Crystal & Case & Theory & Outward z-displacement of Si at time 5.56 fs [Å] & Outward z-displacement of Si at time 11.5 fs [Å] & Outward z-displacement of Si at time 16.82 fs [Å] & Outward z-displacement of Si at time 23.93 fs [Å] & Outward z-displacement of Si at time 32.14 fs [Å] & Outward z-displacement of Si at time 39.62 fs [Å] \\
\hline
Si(111) surface with every top-layer atom capped by a single Cl & recoil ejection of Si from the surface, single MD trajectory, 14.1 eV outward normal recoil of Si (4 Si-Si surface bonds, depth 2.83 Å below the top atom), cell area 1.15 nm², 0 K & r2SCAN molecular dynamics & 0.54 & 1.07 & 1.52 & 2.05 & 2.59 & 3.04 \\